Simulation summary

Q: What does r2SCAN give for an In atom (bonded to 5 O; to 6 O without the defect; 2.42 Å from the defect) at an O vacancy (charge +2; the missing O was bonded to 2 In and 1 Zn; nearest metals In at 2.1 Å, In at 2.4 Å, Zn at 2.7 Å, Ga at 3.1 Å and Zn at 3.4 Å) in amorphous oxide with a metal composition of In:Ga:Zn = 2:1:2 (remark: such values missed their lab check, which had only other elements; a learned potential made the glass)?
A: The quadrupole coupling C_Q of ¹¹⁵In is -252 MHz and the field-gradient asymmetry η is 0.18.

Q: What does HSE06 on r2SCAN geometries give for an In atom (bonded to 5 O; 3.52 Å from the defect) at interstitial H (charge +1; as a hydroxyl; nearest metals Zn at 2.5 Å, In at 2.6 Å, In at 2.6 Å, Zn at 2.6 Å and Zn at 2.9 Å) in amorphous In-Zn-O with In:Zn = 1:1 (remark: such values missed their lab check, which had only other elements; a learned potential made the glass; includes a lasting rearrangement of the glass)?
A: The quadrupole coupling C_Q of ¹¹⁵In is -104 MHz.

Q: What does LAK on r2SCAN geometries give for an In atom (bonded to 6 O; 3.13 Å from the defect) at interstitial H (charge -1; as H on metal; nearest metals Ga at 1.6 Å, Ga at 2.0 Å, Ga at 2.4 Å, In at 3.1 Å and Ga at 3.2 Å) in amorphous In-Ga-O with In:Ga = 1:5 (remark: such values missed their lab check, which had only other elements; a learned potential made the glass; usually not the lowest form at this charge)?
A: The quadrupole coupling C_Q of ¹¹⁵In is 138 MHz.

Q: What does LAK on r2SCAN geometries give for an In atom (bonded to 6 O; 3.58 Å from the defect) at an O vacancy (charge +2; the missing O was bonded to 4 In; nearest metals In at 2.2 Å, In at 2.5 Å, In at 2.9 Å, In at 3.0 Å and In at 3.6 Å) in a-In2O3 (remark: such values missed their lab check, which had only other elements; a learned potential made the glass)?
A: The quadrupole coupling C_Q of ¹¹⁵In is -155 MHz.